Calculated properties

## vacancy-compensated Lu-doped Pca2₁ Hf0.5Zr0.5O2, Lu on 6.25% of cation sites and vacancies on 1.56% of O sites, stress-free, one quasi-random Hf15Zr15Lu2O63 cell, lowest unconstrained path found for polarization reversal in 32 formula units
HSE06 on r2SCAN+rVV10 geometries results
computed band gap (at the transition state): 5.4 eV

## SrHfO3 (perovskite, 8 f.u.) with Sc-for-Hf substitution (×1) and interstitial H (×1), lowest arrangement found, stress-free, space group P1
DD-PBE0 on r2SCAN+rVV10 geometries results
remark: not checked against measurements
computed band gap: 6.3 eV

## perovskite SrTiO3 with 1 Bi and 1 Na both substituting for Sr per 4 formula units, lowest arrangement found, stress-free, space group Pm
HSE06 on r2SCAN+rVV10 geometries results
remark: not checked against measurements
computed band gap: 3.9 eV

## polar orthorhombic (Pca21) HfO2 with In on 6.25% of the cation sites and compensating vacancies on 1.56% of the O sites, (111) film at 0% biaxial strain, one quasi-random Hf30In2O63 cell
HSE06 on r2SCAN+rVV10 geometries results
remark: not checked against measurements
computed band gap (counting any defect levels): 5.1 eV

## wurtzite GaN with In on 41.7% of the cation sites, stress-free, one quasi-random Ga28In20N48 cell
LDA results
remark: the same calculation in HSE06 missed its lab check
computed band gap (counting any defect levels): 0.9 eV

## anatase TiO2 with 1 Ca for Ti and 1 O vacancy in 16 formula units, lowest arrangement found, stress-free, space group P1
PBEsol results
remark: not checked against measurements; functionals give different space groups
computed band gap: 2.2 eV

## polar orthorhombic (Pca21) Hf0.5Zr0.5O2 with Be on 3.12% of the cation sites and compensating vacancies on 1.56% of the O sites, (111) film at -2% biaxial strain, one quasi-random Zr16Hf15BeO63 cell
PBEsol results
remark: not checked against measurements
computed band gap (counting any defect levels): 3.9 eV

## monoclinic (P21/c) ZrO2 with Ga on 6.25% of the cation sites, Sc on 6.25% of the cation sites and compensating vacancies on 3.12% of the O sites, stress-free, one quasi-random Zr28Ga2Sc2O62 cell
PBEsol results
remark: not checked against measurements
computed band gap (counting any defect levels): 3.5 eV